First-principles data

crystal & symmetry & theory & density of states within about 0.2 eV of the Fermi level [states/eV per atom] \\
\hline
Ni$_5$GaSe$_2$ & I4/mmm & rVV10 & 0.584 \\